Calculated properties

At the rev-vdW-DF2 level, Cd3HgSe2Te2 [#156] shows a bulk modulus of 40 GPa.
At the r²SCAN+D3(BJ) level, Ti3S3Se2Te [#146] (at a pressure of 2 GPa) shows a change in volume of -5.013 %.